Computed values

Calculations on Zr(CH3)Br3 adsorbed on Al-terminated D023-ZrAl3(110) with rev-vdW-DF2 yield a shortest bond from adsorbate Zr to surface Al of 2.93 Å, a shortest bond from adsorbate Zr to surface Zr of 3.00 Å, a shortest bond from adsorbate Br to surface Al of 2.55 Å, a shortest bond from adsorbate C to surface Al of 2.18 Å, a longest Zr-Br bond length within the adsorbate of 2.73 Å and a Zr-C bond length within the adsorbate of 2.44 Å.